{"formula": "bare Pt(111) versus amorphous HfO2 with 6.7 OH per nm²", "case": "initial uptake of tetrakis(dimethylamido)hafnium after the inhibitor 3-hexyne (100 Pa; a full layer wherever it stays), precursor at 10 Pa", "xc": "transition-state theory on r²SCAN+rVV10 (no better than guessing on published processes)", "remark": "this method missed its lab check on sticking probabilities; first steps on ideal surfaces, not a film's selectivity; one patch of a glass that a learned potential made; this approach missed its lab check on selectivity; uptake on Pt(111) is rough", "log10[uptake rate on Pt(111) / uptake rate on HfO₂] at 150 °C": -16.9, "log10[uptake rate on Pt(111) / uptake rate on HfO₂] at 250 °C": -15.6, "log10[uptake rate on Pt(111) / uptake rate on HfO₂] at 350 °C": -14.7}